Compound	Symmetry	Theory	Theoretical difference between the lowest direct and fundamental band gaps (E_dir − Eg) in DD-RSH-CAM [eV]
ε-GaSe	-	DD-RSH-CAM with spin-orbit coupling	0.06
Na5LiSb2	P-4m2	DD-RSH-CAM with spin-orbit coupling	0.03
chlorargyrite (AgCl)	-	DD-RSH-CAM with spin-orbit coupling	1.90
plumboselite (Pb3O5Se)	Cmc21, #36	DD-RSH-CAM with spin-orbit coupling	0.00
cubic Sr2Si	Fm-3m	DD-RSH-CAM with spin-orbit coupling	0.00
SnLi2S3	C2/c, #15	DD-RSH-CAM with spin-orbit coupling	0.05
hexagonal Y2O2S	P-3m1	DD-RSH-CAM with spin-orbit coupling	0.18
RbGeH3	P21/m	DD-RSH-CAM with spin-orbit coupling	0.18
chalcopyrite AlCuSe2	I-42d, #122	DD-RSH-CAM with spin-orbit coupling	0.00
α-NaN3	-	DD-RSH-CAM	0.50
Lu2RbCsO4	Pnma, #62	DD-RSH-CAM with spin-orbit coupling	0.00
K3BP2	P42/mnm, #136	DD-RSH-CAM	0.03
cubic BaSnO3	Pm-3m	DD-RSH-CAM with spin-orbit coupling	0.32
Au3CsS2	R-3m, #166	DD-RSH-CAM with spin-orbit coupling	0.11
PbCa2Cl6	Immm, #71	DD-RSH-CAM with spin-orbit coupling	0.12
InLi3K2Te4	P42/nnm, #134	DD-RSH-CAM with spin-orbit coupling	0.00
MgSbS2Br	C2/m, #12	DD-RSH-CAM with spin-orbit coupling	0.06
chalcopyrite InAgS2	I-42d, #122	DD-RSH-CAM with spin-orbit coupling	0.00
CaSO4	I41/amd, #141	DD-RSH-CAM	0.00
InSiSe3	C2/m, #12	DD-RSH-CAM with spin-orbit coupling	0.22
Rb2SrSnTe4	I-42m	DD-RSH-CAM with spin-orbit coupling	0.14
LiBO2	I-42d	DD-RSH-CAM	0.04
GeSeS	Pm	DD-RSH-CAM with spin-orbit coupling	0.00
Be2KH5	C2, #5	DD-RSH-CAM	0.79
KAlSi3O8	Cm	DD-RSH-CAM	0.03
RaCaI4	P2/c	DD-RSH-CAM with spin-orbit coupling	0.00
Mg3Sr2H10	C2/m, #12	DD-RSH-CAM with spin-orbit coupling	0.30
VRhO4	I41md, #109	DD-RSH-CAM with spin-orbit coupling	0.11
γ-PbCsI3	-	DD-RSH-CAM with spin-orbit coupling	0.00
Al2MgS4	Imma, #74	DD-RSH-CAM	0.00
BeLi2P4O12	P-421c, #114	DD-RSH-CAM	0.01
BeNaP	Pnma, #62	DD-RSH-CAM	0.18